Computed values

## Pt substituting for one Ir atom at a depth of 4.4 Å in Ir(111)
r2SCAN+rVV10 on rescaled rev-vdW-DF2 geometries results
remark: the same calculation in rev-vdW-DF2 missed its lab check on pure metals
substitution energy E_sub (Pt on the Ir site, elemental solid reference states): 0.23 eV

## oxygen interstitial defect in amorphous In-Ga-Zn oxide of metal composition In:Ga:Zn = 2:1:1, peroxide site, bond lengths at q = 0: O(1)–Ga 2.09 Å, O(1)–In 2.29 Å, O(2)–In 2.18 and 2.19 Å
HSE results
remark: a learned potential made the glass; not checked against measurements, and a related check on crystals missed; one site in one model
(0/2−) level relative to the valence band maximum: 1.55 eV

## gas-phase ion-pair formation e⁻ + GeH2(iBu) → GeH(iBu)⁺ + H⁻ + e⁻
B2GP-PLYP-D3(BJ)//ωB97X-D3(BJ) results
remark: not checked against measurements
thermodynamic threshold energy at 0 K: 9.67 eV

## O vacancy near the interface of amorphous HfO2 on single-layer WSe2, interface 2, 4.2 Å into a-HfO2, site CN = 3 (Hf), ε_F at VBM of ML-WSe2, μ set by the O2 molecule
HSE06+D3(BJ) results
remark: one site in one model; not converged with the cell's size; not checked against measurements
formation energy of the defect with charge q = 0: 6.42 eV

## amorphous indium gallium oxide with an atomic In:Ga ratio of 3:1, Ga atom (bonded to 5 O; 2.86 Å from the defect) at interstitial H (charge +1; as a hydroxyl; nearest metals In at 2.8 Å, Ga at 2.9 Å, In at 2.9 Å, In at 3.1 Å and In at 3.1 Å)
r²SCAN results
remark: not checked against measurements; a learned potential made the glass; includes a lasting rearrangement of the glass; without the cell's charged background, about 0.2 eV higher per unit of positive charge; with the core hole its sign may differ
Ga 1s binding energy shift without final-state effects, relative to the Ga average in the defect-free film: 0.14 eV
initial-state Ga 1s core-level shift (CLS) from the same atom's binding energy in the pristine structure: 0.03 eV

## ZrSi2 in Cmcm, #63, hydrogen trapped by the silicon vacancy, lowest-energy Si site, H coordinated by 2 Zr and 2 Si, vacancy formation energy included, H referenced to H2 gas and Si to the pure element
r2SCAN+rVV10 on rescaled r2SCAN geometries results
remark: not checked against measurements
solution energy without ZPE correction: 0.91 eV
zero-point-corrected dissolution energy (zero-point term from r²SCAN): 0.93 eV

## elementary step *PF2 → *PF + *F on the Ni/Si-terminated (010) facet of NiSi in the cell setting with b < a < c
rev-vdW-DF2 results
P-F separation at the saddle point for the dissociating bond: 1.77 Å
imaginary frequency of the transition state (magnitude, rigid slab): 111 cm-1
net Bader charge of the adsorbate at the transition state: -0.69 e
zero-point energy contribution to the forward activation barrier: -0.02 eV

## Si4O5N2 on Si(001), N atom (bonded to 3 Si at 1.71 to 1.75 Å; 2.2 Å from the defect's centre; 0.3 Å into the amorphous Si4O5N2 from the interface) at interstitial H (charge -1; 1.9 Å into the Si from the interface) in a stack
r2SCAN ΔSCF on HSE06 geometries results
remark: atoms' shifts narrowly missed their lab check; one small model of the interface
ΔBE (N 1s, same atom, with defect minus without): -1.10 eV

## amorphous La2O3 film on amorphous HfO2, mean line of the regular O atoms inside the amorphous HfO2 in a stack
HSE06 ΔSCF results
remark: one small model of the interface; includes this model's interface dipole
O 1s core-electron binding energy shift (ΔCEBE), with the a-La2O3 interior average set to zero: 1.49 eV

## low-density a-InGaZnO4 containing one V_O, ρ = 5.53 g cm⁻³, S6 (168-atom structural model)
HSE06 + transition-state theory with r2SCAN prefactors results
remark: a learned potential made the glass; not checked against measurements
activation energy of diffusion for the defect in the +2 charge state, 100–400 °C: 1.31 eV
log D_0 (base 10, D_0 in cm²/s) from the Arrhenius relation D = D_0 exp(-E_a/kT), q = +2, 100 to 400 °C: -1.7

## the gas-phase dissociative electron attachment e⁻ + Ge(SH)3 → Ge(SH)2⁻ + SH
CCSD(T)//ωB97X-D3(BJ) results
remark: not checked against measurements
thermodynamic threshold energy at 0 K: 0.37 eV

## gaseous RuCl3(OH)⁻, quartet, anion of: trichloro(hydroxo)ruthenium
PBE0-D3(BJ)//ωB97X-D3(BJ) results
ΔE_elec (doublet − quartet): 0.54 eV

## one Bi atom on free-standing graphene with a divacancy whose 4 rim atoms each carry one H, where it lands, in a periodic sheet of 74 atoms
r2SCAN+rVV10 results
work function of the atom-bearing side: 4.00 eV

## CuAu-ordered Ga0.5Al0.5As in P-4m2, #115, antimony dopant on a gallium site, ordered alloy, elemental reference states for all atomic chemical potentials
HSE results
remark: not checked against measurements
defect formation energy at mid-gap: 2.52 eV
equilibrium charge state for a mid-gap Fermi level: 1 e
formation energy E_f of the defect with charge +2 for a Fermi level at the top of the valence band: 0.76 eV
formation energy E_f of the defect with charge +1 for a Fermi level at the top of the valence band: 1.60 eV
formation energy E_f of the defect with charge 0 for a Fermi level at the top of the valence band: 2.80 eV

## La3TlC in Pm-3m, #221, structure optimized with r2SCAN
PBEsol + Boltzmann transport with a constant mean free path results
remark: not checked against measurements
transverse ordinary magnetoresistance Δρ/ρ_0 (three-axis mean, B × mean free path = 100 T·nm): 3.7 %
transverse ordinary magnetoresistance Δρ/ρ_0 (three-axis mean, B × mean free path = 1000 T·nm): 77 %
three-axis-averaged longitudinal orbital magnetoresistance at Bλ = 100 T·nm: 1.8 %
three-axis-averaged longitudinal orbital magnetoresistance at Bλ = 1000 T·nm: 18 %

## isolated Si⁰–K⁰ atom pair, lowest state found, V(r)/(Z_1Z_2e²/4πε_0r)
scalar-relativistic r2SCAN results
remark: not checked against measurements
interatomic screening function at 1.6 Å separation: 0.00324
interatomic screening function at 1.8 Å separation: 0.00182
interatomic screening function at 2 Å separation: 0.000976
interatomic screening function at 2.2 Å separation: 0.000161
interatomic screening function at 2.4 Å separation: -0.000497
interatomic screening function at 2.6 Å separation: -0.000946

## gaseous W(tBu)Cl5⁻, doublet, anion of: (tert-butyl)pentachlorotungsten
ωB97X-D3(BJ) results
vibrational zero-point energy: 3.497 eV

## an extra Zn atom in hydrogenated amorphous silicon carbonitride (SiCN:H) with 21% H, Fermi level at mid-gap
r2SCAN+rVV10 on r2SCAN geometries results
remark: not checked against measurements; the glass is a bond-switching model; no lower charge was tried; the guest binds to a flaw of the glass in some cells
stable charge state q: 0.00 e

## uncovered (110) face of tungsten, B atom (bonded to 3 Cl, and to 3 W of the surface) of intact adsorbed BCl3, at a coverage of 0.88/nm²
r2SCAN+rVV10 results
remark: at best metastable, as a reacted form is lower
d(B–Cl): 1.89 Å
distance from B to the nearest surface W atom: 2.38 Å
d_max(B–W) to the surface: 2.60 Å
Δz above the uppermost heavy atom of the adsorbate-free surface: 2.0 Å

## reaction CHCHCHCH* + O* → CHCHCHC* + OH* on the Ru(0001) surface
rev-vdW-DF2 results
C-H separation at the saddle point for the dissociating bond: 1.48 Å
H-O bond length in the transition state (forming bond): 1.30 Å
imaginary frequency of the transition state (magnitude, rigid slab): 1616 cm-1
net Bader charge of the adsorbate at the transition state: -1.49 e
zero-point energy contribution to the forward activation barrier: -0.13 eV

## SiCl4 adsorbed on clean cubic TaN(100) (distorted), non-dissociative adsorption, θ = 0.65 nm⁻²
r2SCAN+rVV10 results
remark: partly dissociated, with a bond stretched by over 18%; the thin slab distorts; the surface is metastable, as it has a lower form; at best metastable, as a reacted form is lower in r2SCAN+rVV10
E_def,surf: 0.80 eV
molecular deformation energy on adsorption: 5.50 eV
interaction energy of the deformed adsorbate and surface: -9.29 eV
nonlocal vdW term of the adsorption energy: -0.64 eV
adsorption-induced change in zero-point energy: -0.01 eV
highest harmonic ν̃ of the adsorbate: 519 cm-1

## the reaction MoOF4* + SiH3* → MoOF3* + SiH3F* on Mo(110)
optB88-vdW//rev-vdW-DF2 results
remark: the same calculation in rev-vdW-DF2 missed its lab check
E_TS − E_IS, with the reactants adsorbed separately as the initial state: 0.46 eV

## an O vacancy in amorphous Ga2O3, 180-atom sample no. 2
HSE06 (relaxed in HSE06) + transition-state theory with r2SCAN prefactors results
remark: a learned potential made the glass; not checked against measurements
activation energy of diffusion for the defect in the +2 charge state, 100–400 °C: 1.80 eV
log D_0 (base 10, D_0 in cm²/s) from the Arrhenius relation D = D_0 exp(-E_a/kT), q = +2, 100 to 400 °C: -1.6

## P-doped 4H-SiC (P6₃mc, 1.3×10²¹ cm⁻³, 2.78% of C sites substituted), neutral dopant in a periodic supercell, hexagonal site with 4 Si neighbors, undoped r2SCAN lattice parameters, 3m site symmetry, without SOC
HSE06 on r2SCAN geometries results
remark: not checked against measurements; another form is close in energy, and other methods may prefer it
doping-induced valence band edge shift (aligned at the host cores): 0.014 eV
fraction of spectral weight preserved at the valence band edge: 96 %
P-projected weight of the valence-band edge: 5.5 %
shift of the conduction band minimum on doping, referenced to the host atomic cores: -0.164 eV
unfolded spectral weight of the conduction band minimum: 98 %
P-projected weight of the conduction-band edge: 2.8 %